With transition-state theory on r2SCAN+rVV10, we obtain for the reaction N-H* + Ru(acac)2(CO)2 → N-Ru(acac)(CO)2* + Hacac (Ru(acac)2(CO)2 = bis(acetylacetonato)dicarbonylruthenium) on AlN(0001), with NH2 on three in four of the top Al atoms and NH3 on the rest (1.00 nm² cell, gas at 10 Pa) (remark: this method missed its lab check on sticking probabilities; a higher saddle may lie on the way; crowded by its periodic images; no saddle was found; the polar slab has an unscreened field) a log10 of the net rate per site in s⁻¹, ignoring competing reactions (150 °C) of -9.1, a log10 of the net rate per site in s⁻¹, ignoring competing reactions (250 °C) of -7.3, a log10 of the net rate per site in s⁻¹, ignoring competing reactions (350 °C) of -6.4 and a log10 of the net rate per site in s⁻¹, ignoring competing reactions (450 °C) of -5.7.

Calculations on the gas-phase reaction Co(CO)2(NO)(OH2) → Co(CO)(NO)(OH2) + CO with a collision-limit estimate on PBE0-D3(BJ) (remark: not checked against measurements; the functionals disagree widely) yield a log10 of an upper bound on the high-pressure rate constant in s⁻¹ (200 °C) of 4.7, a log10 of an upper bound on the high-pressure rate constant in s⁻¹ (300 °C) of 7.1 and a log10 of an upper bound on the high-pressure rate constant in s⁻¹ (400 °C) of 8.7.

With rev-vdW-DF2//r2SCAN+rVV10, we obtain for SiMe4 adsorbed on Si(111), with one H on each top Si atom (adsorbed as the whole molecule, 0.87 per square nanometre) (remark: not checked against measurements) an adsorption energy (negative if bound) of -0.28 eV.

With HSE06 on r2SCAN geometries, we obtain for a Ga atom (neighbours O at 1.85, 1.86 and 1.88 Å; nearest metal Zn at 2.87 Å; 1.78 Å from the defect) with the most spin in its sphere at an O vacancy (charge +1; the missing O was bonded to 1 In, 1 Ga and 2 Zn; nearest metals Ga at 1.8 Å, Zn at 2.0 Å, In at 2.5 Å, Zn at 2.6 Å and Ga at 3.2 Å) in amorphous In-Ga-Zn-O (In:Ga:Zn = 1:1:4) (remark: a learned potential made the glass; this form is never the stable one in HSE06) a net s spin on the atom (in its PAW sphere) of 0.082 electrons, a net p spin on the atom (in its PAW sphere) of 0.099 electrons and a net d spin on the atom (in its PAW sphere) of 0.010 electrons.

With transition-state theory on r2SCAN+rVV10, we obtain for the reaction O-H* + TiF4 → O-TiF3* + HF (first ligand exchange) on α-cristobalite SiO₂(101) surface with 4.9 single silanol groups/nm² (cell area 1.63 nm²) (remark: this method missed its lab check on barriers; the products lie above the transition state) a log10 of the rate constant of crossing the barrier in s⁻¹ (from the adsorbed state, 400 °C) of 6.7.

With r2SCAN+rVV10, we obtain for a surface Ti atom (bonded to 5 N, and to F of the adsorbate; 0.1 Å above the adsorbate-free surface's top heavy atom) beside reacted HF (split into F (on Ti) and H (on Ti)) on clean TiN(100) (surface coverage 0.86 nm⁻²) (remark: other products may be lower) a shortest bond length Ti-N of 2.13 Å, a longest bond length Ti-N of 2.28 Å and a bond length Ti-F (to the adsorbate) of 1.81 Å.

Calculations on the Σ11 (113) twin boundary in B20 CoSi with r²SCAN (remark: not checked against measurements) yield a grain boundary energy of 1.217 J/m² and an excess volume per area of 0.24 Å.

With binary-encounter-Bethe (BEB) theory on Hartree-Fock orbitals with an ωB97M-V threshold, we obtain for gaseous SbMe2(NCO) (name: (isocyanato)dimethylantimony) (remark: not checked against measurements) an electron-impact ionization rate coefficient (Maxwellian electrons, kT = 2 eV) of 3.9e-16 m³/s, an electron-impact ionization rate coefficient (Maxwellian electrons, kT = 3 eV) of 2.9e-15 m³/s, an electron-impact ionization rate coefficient (Maxwellian electrons, kT = 5 eV) of 1.8e-14 m³/s and an electron-impact ionization rate coefficient (Maxwellian electrons, kT = 10 eV) of 9.3e-14 m³/s.

Calculations on an unsupported 6-cation-layer ZrO₂ (111) slab cleaved from the monoclinic P21/c phase (clean surface) with r2SCAN+rVV10 (remark: not checked against measurements) yield a mean cation Bader charge in cation layer 1 (counted from the surface, mean of both faces) of 2.63 e, a mean cation Bader charge in cation layer 2 (counted from the surface, mean of both faces) of 2.67 e and a mean cation Bader charge in cation layer 3 (counted from the surface, mean of both faces) of 2.67 e.

With r²SCAN, we obtain for β-Ga2O3 (C2/m) with Hf on 2.5% of the Ga sites (9.5×10²⁰ cm⁻³) (periodic array of neutral dopants, site beside 6 O, at the undoped r2SCAN lattice) (remark: not checked against measurements) a mean linear lattice strain if the cell were freed of 0.435 %, a lattice strain along a if the cell were freed of 0.500 %, a lattice strain along b if the cell were freed of 0.419 %, a lattice strain normal to a and b if the cell were freed of 0.387 %, a linear lattice strain per dopant density of 4.58 Å³ and a theoretical change in the band gap from the dopants' lattice strain alone of -0.104 eV.

Calculations on interstitial F next to interstitial F in diamond-cubic Ge [Fd-3m] (at the measured lattice, charge 0) with r²SCAN (remark: such values missed their lab check; one k-point can split like atoms by about 0.3 eV) yield an initial-state Ge 2p binding-energy shift from the perfect crystal (mean over 2 atoms 1.7 Å from the defect's centre) of 0.58 eV, an initial-state Ge 2p binding-energy shift from the perfect crystal (mean over 4 atoms 3.1 Å from the defect's centre) of -0.05 eV, an initial-state Ge 2p binding-energy shift from the perfect crystal (mean over 2 atoms 3.4 Å from the defect's centre) of -0.27 eV, an initial-state Ge 2p binding-energy shift from the perfect crystal (mean over 4 atoms 4.1 Å from the defect's centre) of 0.06 eV, an initial-state Ge 2p binding-energy shift from the perfect crystal (mean over 2 atoms 4.2 Å from the defect's centre) of 0.01 eV and an initial-state Ge 2p binding-energy shift from the perfect crystal (mean over 2 atoms 5.3 Å from the defect's centre) of -0.17 eV.

With harmonic transition-state theory on optB88-vdW//rev-vdW-DF2, we obtain for AlH(CH₃)₂I(ads) → AlH(CH₃)₂(ads) + I(ads) on Al-terminated θ-phase CuAl₂(001) (remark: the same calculation in rev-vdW-DF2 missed its lab check on barriers) a log10 of the forward rate constant in s⁻¹ (200 °C) of 11.7, a log10 of the forward rate constant in s⁻¹ (300 °C) of 11.7, a log10 of the forward rate constant in s⁻¹ (400 °C) of 11.8 and a log10 of the backward rate constant in s⁻¹ (300 °C, per site at unit coverages) of 11.8.

Calculations on an O atom (neighbours Ga at 1.87 Å (which has 4 O), Zn at 1.90 Å (4 O), In at 2.10 Å (5 O)) in amorphous InGaZnO4 (defect-free, quenched sample 2) with r2SCAN ΔSCF (remark: not checked against measurements; a learned potential made the glass) yield a core-level O 1s binding-energy shift (relative to its element's mean in the defect-free film) of -0.05 eV.

Calculations on surface decomposition of SiCl₃I* to SiCl₂I* + Cl* on the Si termination of CoSi₂(111) with r2SCAN+rVV10//rev-vdW-DF2 (remark: the same calculation in rev-vdW-DF2 missed its lab check) yield an activation barrier from the adsorbed reactant of 1.33 eV and an energy of the transition state relative to the gas-phase reactant of 0.83 eV.

Calculations on an As dangling bond (back-bonded to two Ga and one In) with added F near the Al₂O₃/In₀.₅Ga₀.₅As(110) interface (1.0 Å into In₀.₅Ga₀.₅As from interface 2, bottom In₀.₅Ga₀.₅As (110) face / Al₂O₃) with r²SCAN (remark: one site in one model; shallow levels aren't counted; a lower structure may be missing; the passivant doesn't stay bonded at the defect; the defect moves or rebonds away from this site; its depth differs with its charge) yield a stable charge with the Fermi level at the VBM of In0.5Ga0.5As of -1 e and a stable charge with the Fermi level at the CBM of In0.5Ga0.5As of -2 e.

With transition-state theory on optB88-vdW//r2SCAN+rVV10, we obtain for the reaction F* + BuSH → SBu* + HF (BuSH = butanethiol) on amorphous Si₃N₄ surface with 4.3 F atoms and 4.3 NH groups per nm² (cell footprint 1.16 nm², gas pressure set to 10 Pa) (remark: not checked against measurements; its edge-sharing tetrahedra may be unusually reactive; one patch of a glass that a learned potential made; the slab has a lower form) a Arrhenius activation energy of desorption of the gaseous product (250 °C) of 0.37 eV and a log10 of the rate constant of desorption of the gaseous product in s⁻¹ (250 °C) of 11.4.

With HSE06 on r2SCAN+rVV10 geometries, we obtain for centrosymmetric orthorhombic (Pbcn) HfO₂ with Al dopants on 6.25% and Nb dopants on 6.25% of the metal sites (0 GPa, Hf₂₈Al₂Nb₂O₆₄ quasirandom supercell, single configuration) (remark: not checked against measurements) a highest filled level relative to the polar Pca21 phase's (aligned at the anions) of -0.27 eV and a lowest empty level relative to the polar Pca21 phase's (aligned at the anions) of 0.06 eV.

Calculations on the aqueous equilibrium [Fe(NH3)5(H2O)]³⁺ + NH3 ⇌ [Fe(NH3)6]³⁺ + H2O with LC-ωPBE-D3(BJ)/SMD//B3LYP-D4 with no outer waters (remark: the same calculation in ωB97M-V/SMD missed its lab check; the method's mean absolute error on like measurements is 8.8 log units) yield a log10 of the binding constant at 25 °C of 7.5.

Calculations on an adlayer of CH3C on Si-terminated HfSi(210) (axes b < c < a) (1.07 nm² cell) with rev-vdW-DF2 (remark: not checked against measurements) yield a mean formation energy per adsorbate (8.4 per nm², against CH4(g) and H2(g)) of 2.10 eV, a mean formation energy per adsorbate (9.4 per nm², against CH4(g) and H2(g)) of 2.27 eV, a mean formation energy per adsorbate (10.3 per nm², against CH4(g) and H2(g)) of 2.46 eV and a mean formation energy per adsorbate (11.2 per nm², against CH4(g) and H2(g)) of 2.61 eV.

With r2SCAN with HSE06 band edges, we obtain for a Pb_Ga center in ZB gallium monoarsenide (remark: such peaks were too low in GaN; this method missed its lab check on levels) an emission peak if radiative (hole capture at charge 0) of 1.07 eV.

Calculations on the Al(CH₃CH(CH₂)CH₃)3Cl surface species on the Al-terminated (100) facet of RuAl with optB88-vdW//rev-vdW-DF2 (remark: the same calculation in rev-vdW-DF2 missed its lab check) yield a formation energy (against Al(s), CH4(g), HCl(g) and H2(g)) of 3.76 eV.

Calculations on a Si dangling bond (backed by one Ge, one O and one Si) with added NH2 near the interface of HfO2/SiO2 on Si0.75Ge0.25(001) strained to Si (0.6 Å into the Si0.75Ge0.25 from interface 1, the upper (001) face of Si0.75Ge0.25 against SiO2) with HISS (remark: one site in one model; shallow levels aren't counted; a lower structure may be missing) yield a stable charge across the gap of Si0.75Ge0.25 of 0.00 e.

With r²SCAN, we obtain for an O atom (bonded to 3 In and 1 Zn; 2.72 Å from the defect) at an O vacancy holding one H (charge +1; as H on metal; the missing O was bonded to 1 In and 3 Zn; nearest metals Zn at 1.7 Å, In at 2.2 Å, Zn at 2.4 Å, Zn at 2.5 Å and In at 3.3 Å) in a-InZnO (In:Zn = 1:1) (remark: not checked against measurements; a learned potential made the glass; without the cell's charged background, about 0.2 eV higher per unit of positive charge; with the core hole its sign may differ) an initial-state O 1s binding-energy shift (relative to its element's mean in the defect-free film) of 0.47 eV and an initial-state O 1s binding-energy shift (relative to the same atom without the defect) of -0.06 eV.

With PBEsol, we obtain for α-PbO2-type TiO2 with 1 Sc for Ti and 1 V for Ti in 8 formula units (lowest arrangement found, stress-free) (remark: the same calculation in r2SCAN+rVV10 missed its lab check; these methods wrongly put other TiO2 phases below rutile; the α-PbO2-type cell's phonons weren't tested) an energy relative to the rutile phase of -29.3 meV per formula unit.

With PBE0-D3(BJ)/SMD//B3LYP-D4, we obtain for the aqueous cleavage of the Si-C bond of Si(OH)3-CH3 (a cluster model of a low-k organosilicate) by water (3 further explicit waters, in pure water, associative path) (remark: this method missed its lab check) a Gibbs energy barrier at 25 °C (largest rise from the reactants or any minimum reached first) of 201.1 kJ/mol and a log10 of the Eyring rate per bond in s⁻¹ (25 °C, in pure water) of -22.4.

With optB88-vdW//rev-vdW-DF2, we obtain for the reaction RhO(MeCp)* → RhO* + (MeCp)* on Rh(211) (remark: this method puts whole depositions too far uphill) a reaction energy (each species adsorbed separately) of -0.52 eV.

With r²SCAN, we obtain for Al-doped InGaZnO₄ (R3m, 11.1% of In sites substituted, 1.4×10²¹ cm⁻³) (crystalline, separate Ga and Zn layers, periodic dopants (q = 0), undoped r2SCAN cell, w/o SOC) (remark: the same calculation in HSE06 missed its lab check) a theoretical change in the band gap on doping (between the host-like band edges) of 0.009 eV.

With HISS, we obtain for a Mn_Ga center in wurtzite gallium mononitride [P6₃mc] (total magnetic moment 2 μB for q = +2 and 3 μB for q = +1) (remark: such barriers missed their lab check, and real ones can be far lower) a classical capture barrier from the configuration-coordinate curves (hole capture at charge +1) of 0.02 eV and a Marcus capture barrier (hole capture at charge +1) of 0.03 eV.

With rev-vdW-DF2, we obtain for HfI₂ on Hf/N-terminated HfN(100) a net Bader charge on the adsorbate of -0.31 e, a work function change on adsorption (one adsorbate per 1.03 nm²) of 0.61 eV and a highest harmonic wavenumber of the adsorbate of 175 cm-1.

Calculations on a single gas-phase pair of neutral Fe and Te atoms (lowest-lying electronic state obtained) with scalar-relativistic r2SCAN yield a highest occupied orbital energy (0.7 Å apart) of -4.74 eV, a highest occupied orbital energy (0.8 Å apart) of -5.23 eV, a highest occupied orbital energy (0.9 Å apart) of -6.28 eV, a highest occupied orbital energy (1 Å apart) of -5.27 eV, a highest occupied orbital energy (1.1 Å apart) of -5.33 eV and a highest occupied orbital energy (1.2 Å apart) of -4.81 eV.

Calculations on a Ru_Ge center in alpha-germanium(II) telluride [R3m] with DD-RSH-CAM (remark: a charge may not be stable; this method missed its lab check) yield a highest stable charge of 0.00 e and a lowest stable charge of -3 e.

Calculations on Sn_2 cluster adsorbed on Ti(0001) (lowest-lying isomer found, unreacted with the support) with r2SCAN+rVV10 (remark: this method missed its lab check; the slab's magnetism may be an artefact) yield a binding energy per atom against isolated adatoms (positive if bound) of 0.12 eV, an energy to detach one atom as an isolated adatom of 0.24 eV and a binding energy per atom against free atoms (positive if bound) of 4.43 eV.